Calculated properties

compound	space group	method	result
VMnFe6	Pm-3	r2SCAN	real relative permittivity (n² − k²) at 633 nm 1.7; optical dielectric constant (imaginary part, 633 nm) 30
K3Ce2ErS6	C2/m, no. 12	r²SCAN+rVV10	Ce local moment (Er 4f moments not included) 0.99 μ_B